ordered Mg<sub>0.125</sub>Zn<sub>0.875</sub>Se (F-43m), C incorporated on the Mg sublattice, atomically ordered alloy by r2SCAN with HSE06 band edges (remark: a further charge may be stable) => highest stable charge state 2 e, minimum stable charge state 0.00 e
InAl3As4 (P-43m), Ti on Al's site, an ordered alloy by DD-RSH-CAM (remark: this method missed its lab check) => highest stable charge state 1 e, minimum stable charge state -1 e
zincblende BAs, Cd incorporated on the B sublattice by DD-RSH-CAM (remark: this method missed its lab check) => highest stable charge state 1 e, minimum stable charge state -1 e
YAG (Y<sub>3</sub>Al<sub>5</sub>O<sub>12</sub>) (Ia-3d), Br incorporated on the O sublattice by hybrid DFT (HSE06) (remark: a further charge may be stable; a lower state may be missing; the carriers may be the host's own; a charge may not be stable; this method missed its lab check) => highest stable charge state 5 e, minimum stable charge state -1 e
ordered Ga<sub>0.75</sub>Al<sub>0.25</sub>P (P-43m), Zr incorporated on the Al sublattice, atomically ordered alloy by r2SCAN with HSE06 band edges (remark: this method missed its lab check) => highest stable charge state 1 e, minimum stable charge state -1 e
zinc-blende ZnS (F-43m), Rh on Zn's site by DD-RSH-CAM (remark: a charge may not be stable) => highest stable charge state 2 e
luzonite-type Ga<sub>0.75</sub>Al<sub>0.25</sub>As, Mg interstitial, atomically ordered alloy by DD-RSH-CAM (remark: a further charge may be stable; a lower state may be missing; this method missed its lab check) => highest stable charge state 2 e
rhombohedral MoS<sub>2</sub>, K incorporated on the Mo sublattice by r2SCAN+rVV10 with HSE06 band edges (remark: a further charge may be stable) => highest stable charge state 0.00 e